Calculated properties

We ran PBE0-D3(BJ)//ωB97X-D3(BJ) on the gas-phase ion-pair formation e⁻ + CoH(cod) → Co(cod)⁺ + H⁻ + e⁻ (cod: 1,5-cyclooctadiene) (remark: not checked against measurements; a ground state's spin is unsure) and found that its minimum energy thermochemically required for the reaction at 0 K is 7.28 eV. We ran ωB97M-V//ωB97X-D3(BJ) on the gas-phase dissociative electron attachment e⁻ + CoCp(CO)(py) → CoCp(py)⁻ + CO (py: pyridine) (remark: not checked against measurements; a ground state's spin is unsure; spin-contaminated) and found that its minimum energy thermochemically required for the reaction at 0 K is 0.38 eV. We ran ωB97M-V//ωB97X-D3(BJ) on the gas-phase dissociative ionization e⁻ + GaH(NMe2)2 → GaH(NMe2) + NMe2⁺ (rearranged) + 2 e⁻ (remark: not checked against measurements) and found that its minimum energy thermochemically required for the reaction at 0 K is 8.94 eV. When the gas-phase dissociative ionization e⁻ + Sn(NHMe)(NEtMe) → Sn(NEtMe) + NHMe⁺ (rearranged) + 2 e⁻ is calculated with CCSD(T)//ωB97X-D3(BJ) (remark: not checked against measurements), the minimum energy thermochemically required for the reaction at 0 K is 8.90 eV. When the gas-phase dissociative electron attachment e⁻ + ScCp2(SiH3) → ScCp(SiH3) + Cp⁻ is calculated with PBE0-D3(BJ)//ωB97X-D3(BJ) (remark: not checked against measurements), the minimum energy thermochemically required for the reaction at 0 K is 2.64 eV. When the gas-phase dissociative electron attachment e⁻ + SiCl2(NHtBu) → SiCl2⁻ + NHtBu is calculated with CCSD(T)//ωB97X-D3(BJ) (remark: not checked against measurements), the minimum energy thermochemically required for the reaction at 0 K is 1.39 eV. When the gas-phase dissociative electron attachment e⁻ + Ir(CO)(PMe3) → Ir(CO)⁻ + PMe3 is calculated with CCSD(T)//ωB97X-D3(BJ) (remark: not checked against measurements; includes a large, rough spin-orbit shift), the minimum energy thermochemically required for the reaction at 0 K is 0.90 eV. When the gas-phase dissociative ionization e⁻ + Pt(CO)2(NMe3) → Pt(CO)2 + NMe3⁺ + 2 e⁻ is calculated with B2GP-PLYP-D3(BJ)//ωB97X-D3(BJ) (remark: not checked against measurements), the minimum energy thermochemically required for the reaction at 0 K is 8.47 eV. We ran B2GP-PLYP-D3(BJ)//ωB97X-D3(BJ) on the gas-phase dissociative electron attachment e⁻ + MgCp(SiH3) → Mg(SiH3) + Cp⁻ (remark: not checked against measurements) and found that its minimum energy thermochemically required for the reaction at 0 K is 1.81 eV. We ran CCSD(T)//ωB97X-D3(BJ) on the ionizing collision of an electron with a free In(SiCl$_{3}$)Cl$_{2}$ molecule producing In(SiCl$_{3}$)Cl + Cl⁺ + 2e (remark: not checked against measurements) and found that its minimum energy thermochemically required for the reaction at 0 K is 16.70 eV. When the gas-phase dissociative electron attachment e⁻ + PtMe3(NH2) → PtMe2(NH2)⁻ + CH3 is calculated with B2GP-PLYP-D3(BJ)//ωB97X-D3(BJ) (remark: not checked against measurements), the minimum energy thermochemically required for the reaction at 0 K is -0.03 eV. We ran r2SCAN-D4//ωB97X-D3(BJ) on the gas-phase dissociative ionization e⁻ + Zr(NCO)(NMe2)3 → Zr(NCO)(NMe2)2 + NMe2⁺ (rearranged) + 2 e⁻ (remark: not checked against measurements) and found that its minimum energy thermochemically required for the reaction at 0 K is 9.61 eV. When the gas-phase dissociative electron attachment e⁻ + Ti(OMe)4(NHMe2) → Ti(OMe)3(NHMe2)⁻ + OCH3 is calculated with ωB97M-V//ωB97X-D3(BJ) (remark: not checked against measurements; a ground state's spin is unsure; spin-contaminated), the minimum energy thermochemically required for the reaction at 0 K is 4.10 eV. When the gas-phase dissociative ionization e⁻ + BCl2(iPr-amd) → BCl(iPr-amd)⁺ + Cl + 2 e⁻ (iPr-amd: N,N'-diisopropylacetamidinato) is calculated with ωB97M-V//ωB97X-D3(BJ) (remark: not checked against measurements), the minimum energy thermochemically required for the reaction at 0 K is 9.69 eV. When the gas-phase dissociative electron attachment e⁻ + MnCp(CO)2(N2) → MnCp(CO)(N2)⁻ + CO is calculated with r2SCAN-D4//ωB97X-D3(BJ) (remark: not checked against measurements; the double hybrid and the other functionals disagree), the minimum energy thermochemically required for the reaction at 0 K is 0.89 eV. We ran B2GP-PLYP-D3(BJ)//ωB97X-D3(BJ) on the gas-phase dissociative electron attachment e⁻ + NbO(OH)(OiPr)2 → Nb(OH)(OiPr)2⁻ + O (remark: not checked against measurements; spin-contaminated) and found that its minimum energy thermochemically required for the reaction at 0 K is 7.86 eV. We ran r2SCAN-D4//ωB97X-D3(BJ) on the gas-phase dissociative electron attachment e⁻ + As(NEtMe)2(OH) → As(NEtMe)(OH)⁻ + NEtMe (remark: not checked against measurements) and found that its minimum energy thermochemically required for the reaction at 0 K is 1.52 eV. We ran r2SCAN-D4//ωB97X-D3(BJ) on hmds⁻ formation by dissociative electron attachment to gas-phase SiCl$_{3}$(hmds), with neutral SiCl$_{3}$ as co-fragment (hmds: bis(trimethylsilyl)amido) (remark: not checked against measurements) and found that its minimum energy thermochemically required for the reaction at 0 K is 1.97 eV. When the gas-phase dissociative ionization e⁻ + AsMe2(NHtBu) → AsMe(NHtBu) + CH3⁺ + 2 e⁻ is calculated with ωB97M-V//ωB97X-D3(BJ) (remark: not checked against measurements), the minimum energy thermochemically required for the reaction at 0 K is 12.34 eV. We ran CCSD(T)//ωB97X-D3(BJ) on the gas-phase dissociative ionization e⁻ + AlMe2(dmae) → AlMe2⁺ + dmae + 2 e⁻ (dmae: 2-dimethylaminoethoxo) (remark: not checked against measurements) and found that its minimum energy thermochemically required for the reaction at 0 K is 12.21 eV. We ran CCSD(T)//ωB97X-D3(BJ) on the gas-phase dissociative electron attachment e⁻ + ZrH(vinyl)3 → Zr(vinyl)3 + H⁻ (remark: not checked against measurements) and found that its minimum energy thermochemically required for the reaction at 0 K is 2.29 eV. We ran PBE0-D3(BJ)//ωB97X-D3(BJ) on the gas-phase dissociative ionization e⁻ + SbCl3(NHMe2) → SbCl3 + HNMe2⁺ + 2 e⁻ (remark: not checked against measurements) and found that its minimum energy thermochemically required for the reaction at 0 K is 8.68 eV. We ran ωB97M-V//ωB97X-D3(BJ) on the gas-phase dissociative electron attachment e⁻ + AsMe2(SiMe3) → AsMe(SiMe3)⁻ + CH3 (remark: not checked against measurements) and found that its minimum energy thermochemically required for the reaction at 0 K is 1.40 eV. We ran r2SCAN-D4//ωB97X-D3(BJ) on the gas-phase dissociative electron attachment e⁻ + SbCl2(OtBu) → SbCl(OtBu)⁻ + Cl (remark: not checked against measurements) and found that its minimum energy thermochemically required for the reaction at 0 K is 2.09 eV.